Computed values

Ca2 Ge1 Pt2 [Fdd2, #43]
functional: MACE-MPA-0 (machine-learned potential)
mean atomic volume: 21.8 Å³ per atom

Ca4 Cu1 Ni3 Si8 [C2/m, #12]
functional: DFT (PBEsol)
mean atomic volume: 17.1 Å³ per atom